Simulation summary

* Q³ α-cristobalite SiO2(101) surface (4.9 SiOH nm⁻²), band of the Si-O stretch of OH bonded to Si (mixed with the motion of the slab's own bonds; bend of OH bonded to Si; 3 modes per cell) at the reacting site after the step Hf-O-H* + HfCl4 → Hf-O-HfCl3* + HCl (earlier: HfCl4 binds at O-H and loses Cl as HCl, then H2O replaces the grafted group's Cl with OH, releasing HCl (three times)), supercell cross-section 1.6 nm²: rev-vdW-DF2 (remark: not checked against measurements; the product may have lower forms) infrared intensity (per cell, field normal to the surface) 26 km/mol
* clean Si(001)-2×1, band of the symmetric Ge-Si stretch of SiH2 bonded to two Ge (one mode per cell) at the reacting site after the step SiH2(g) → SiH2* (at neighbouring atoms of two dimers in one row (bare Ge and bare Ge)), 2.4 nm² cell: rev-vdW-DF2 (remark: not checked against measurements; the product may have lower forms; less sure, as it couples to atoms that were held) infrared intensity (per cell, field normal to the surface) 0.2 km/mol